DFT results

When HfSc2Ru2Ga (I4/mmm) is calculated with r2SCAN+SOC, the calculated band gap is 0.0 eV.
When MoRuGe2 (P21) is calculated with r²SCAN, the density is 9.594 g/cm³, the mean distance to the nearest neighbour is 2.470 Å, the lattice constant a is 4.918 Å, the lattice constant b is 4.882 Å, the lattice constant c is 4.936 Å and the β of the conventional cell is 90.42 °.
We ran PBEsol on Cu2ZnI4 (I-42m) and found that its volume is 30 Å³ per atom.
When Mo substituting for Os in GdOs2Si2 (I4/mmm) (1 in 10) is calculated with HSE06, the density of states within about 0.4 eV of the Fermi level is 0.422 states/eV per atom, the spin polarisation near the Fermi level is -4.61 %, the net spin moment of the cell is 35.79 μB and the largest spin moment on one atom is 7.130 μB.
When Y5Bi4S (I4/m) is calculated with SOGGA, the calculated band gap is 0.0 eV.
When a (001)-oriented slab of Mg5In2Sn2 (~12 Å thick, indexed on the ordered crystal's axes, outermost In replaced by Cd) is calculated with LDA, the calculated band gap is 0.0 eV.
We ran r2SCAN+SOC on the InAl2P2Sb(11-20) surface (P3m1) (6.1 Å slab) and found that its surface energy is 0.6 J/m².
When the ordered Ti2Ge0.5Si0.5(101) surface (P4/mcc) (7.7 Å slab) is calculated with N12, the work function is 3.4 eV.
When SrLa2 (I4/mmm) is calculated with AM05, the energy of formation is 0.1 eV per atom.
We ran r²SCAN on the (001) surface of VSi2O6 (C2/c) (5.0 Å film) and found that its net moment is 0.1 μB per atom.
When the TlAsSe3(100) surface (P2_1) (14.3 Å slab) is calculated with HSE06, the ionization potential is 5.0 eV.
We ran HISS on a neutral vacancy on the Cs sublattice in CsCl2 (P-1) (supercell size: 30 atoms) and found that its calculated widest gap near the Fermi level is 2.079 eV, its net spin moment of the cell is 1 μB and its largest spin moment on one atom is 0.398 μB.
When the (010) surface of YNiZn3 (P21/m) (8.0 Å film) is calculated with r2SCAN+rVV10, the work function is 3.8 eV.
We ran vdW-DF3-opt1 on Pb substituting for In in chalcopyrite AgInS2 (I-42d) (1 in 8) (remark: doubtful: it includes the strain energy of another functional's geometry) and found that its substitution energy is 1.3 eV.
We ran HSE06 on a (110) film of Y2ZnIn (about 10 Å thick) and found that its work function is 3.7 eV.
We ran HSE06 on Ca2RuIrSn4 (Amm2) and found that its density of states within about 0.4 eV of the Fermi level is 0.358 states/eV per atom.